Calculated properties

At the optB86b-vdW level, SnCdHg2S4 (space group I-4, no. 82) (remark: doubtful: it includes the strain energy of another functional's geometry) shows a mixing enthalpy with respect to I-42m SnHg3S4 and I-42m SnCd3S4 of 1.466 meV per atom.